Calculated properties

r²SCAN predicts that an O atom (bonded to 3 In and 1 Zn; 3.42 Å from the defect) at an O vacancy holding two H (charge +2; as one H on metal and a hydroxyl; the missing O was bonded to 2 Ga and 1 Zn; nearest metals Ga at 1.8 Å, Zn at 2.0 Å, Ga at 2.7 Å, Zn at 3.1 Å and Zn at 3.6 Å) in amorphous InGaZnO4 of low density (5.24 g/cm³) (remark: such values missed their lab check; a learned potential made the glass) has a quadrupole coupling C_Q of ¹⁷O of 2.28 MHz and a field-gradient asymmetry η of 0.43.

rev-vdW-DF2 gives the reaction AlH3(N(CH3)3)* → AlH3* + N(CH3)3* on Al-terminated θ-CuAl2(001) precovered with 8.2 Cl per nm² (1.46 nm² cell) (remark: this method missed its lab check on clean surfaces' barriers; the surface itself rearranges; any barrier to entering the layer is left out; no saddle, and the path may rise further) an energy of the proposed path's top relative to the gas-phase reactant of -0.67 eV.

HSE predicts that the vacancy–nitrogen complex (V_Y–N_O) in cubic O₃Y₂ (in its lowest form at each charge) (remark: its two charges lie on unlike sites or axes; not checked against measurements) has a transition level above valence band (+1/0) of 2.46 eV, a pressure coefficient of the transition level's height above the valence band (+1/0) of 28 meV/GPa and a pressure coefficient of the transition level's depth below the conduction band (+1/0) of 1 meV/GPa.

PBEsol on HSE06 geometries predicts that an O vacancy with added H (charge +3; 0.3 Å into the amorphous HfO2 from the interface; nearest its centre are H at 0.0 Å, O at 1.0 Å and O at 1.9 Å) in a stack of amorphous HfO2 on amorphous In3GaZn2O8 (remark: atoms' shifts narrowly missed their lab check; one small model of the interface; includes a wider rearrangement of the stack; atoms move off their sites; the passivant doesn't stay bonded at the defect) has an initial-state In 3d binding-energy shift caused by the defect (one atom 3.2 Å from the defect's centre) of 0.49 eV, an initial-state O 1s binding-energy shift caused by the defect (one atom 3.4 Å from the defect's centre, the lower in value of 2 sorts there) of 0.41 eV, an initial-state O 1s binding-energy shift caused by the defect (one atom 3.4 Å from the defect's centre, the higher in value of 2 sorts there) of 0.68 eV and an initial-state O 1s binding-energy shift caused by the defect (one atom 3.5 Å from the defect's centre) of 0.50 eV.